Simulation summary

At the DFT (PBEsol) level, a (001) slab of Ge2 Ta1 [Fddd] (slab thickness = 4.4 Å) shows a density of states N(E) averaged over approximately E_F ± 0.2 eV of 0.568 states/eV per atom.
According to DFT (PBE), a (100) slab of rutile VO2 [P4_2/mnm] (slab thickness = 9.2 Å) has a density of states N(E) averaged over approximately E_F ± 0.2 eV of 0.402 states/eV per atom, a near-E_F spin polarization of 97.93 % and a largest atomic spin magnetic moment of 1.371 Bohr magnetons.
At the DFT (LDA) level, the (010) surface of eta2-AlCu [C2/m] (6.0 Å film) (remark: doubtful) shows a density of states N(E) averaged over approximately E_F ± 0.2 eV of 0.342 states/eV per atom.
At the DFT (PBEsol) level, a (001) slab of fcc Ag (slab thickness = 8.1 Å) shows a density of states N(E) averaged over approximately E_F ± 0.2 eV of 0.291 states/eV per atom.
At the DFT (r2SCAN) level, a (010) slab of Ga3 Pd7 [C2/m] (slab thickness = 6.2 Å) shows a density of states N(E) averaged over approximately E_F ± 0.2 eV of 0.353 states/eV per atom.
According to DFT (PBE), a (100) slab of Ag1 In1 [C2/m] (slab thickness = 9.6 Å) (remark: doubtful) has a density of states N(E) averaged over approximately E_F ± 0.2 eV of 0.374 states/eV per atom.
At the WC level, a (001) slab of face-centered cubic Ir (slab thickness = 5.8 Å) shows a density of states N(E) averaged over approximately E_F ± 0.2 eV of 1.179 states/eV per atom.
At the DFT (PBE) level, a (001) slab of C54 TiSi2 (slab thickness = 10.6 Å) shows a density of states N(E) averaged over approximately E_F ± 0.2 eV of 0.590 states/eV per atom.
According to revPBE, a (10-10) slab of ε-Fe (slab thickness = 17.0 Å) (remark: doubtful) has a density of states N(E) averaged over approximately E_F ± 0.2 eV of 1.583 states/eV per atom.
At the PBE+D3(BJ) level, a (100) film of Al1 Na1 Si1 (~8 Å thick, outermost Al replaced by Tl) (remark: doubtful) shows a density of states N(E) averaged over approximately E_F ± 0.2 eV of 0.365 states/eV per atom.
At the DFT (PBE) level, the (11-20) surface of Sr2N [R-3m] (5.8 Å film) shows a density of states N(E) averaged over approximately E_F ± 0.2 eV of 0.644 states/eV per atom.
At the DFT (r2SCAN) level, a (100) slab of Fe5 Mn1 [P2/m] (slab thickness = 7.2 Å) shows a density of states N(E) averaged over approximately E_F ± 0.2 eV of 0.758 states/eV per atom, a near-E_F spin polarization of -36.59 % and a largest atomic spin magnetic moment of 2.973 Bohr magnetons.
At the DFT (PBE) level, a (110) film of Cd1 O1 (~14 Å thick, outermost Cd replaced by Cu) shows a density of states N(E) averaged over approximately E_F ± 0.2 eV of 0.304 states/eV per atom.
At the rev-vdW-DF2 level, a sheet of CrSbS3 [P3m1] (1 layer) shows a density of states N(E) averaged over approximately E_F ± 0.2 eV of 0.462 states/eV per atom, a near-E_F spin polarization of 92.97 % and a largest atomic spin magnetic moment of 2.874 Bohr magnetons.
According to RPBE, As1 Ga1 In1 Sb1 [R3m] has a density of states N(E) averaged over approximately E_F ± 0.2 eV of 0.106 states/eV per atom.
At the DFT (PBE) level, a (11-20) slab of Co1 Cu1 Si4 [R-3m] (slab thickness = 7.7 Å) (remark: doubtful) shows a density of states N(E) averaged over approximately E_F ± 0.2 eV of 0.322 states/eV per atom.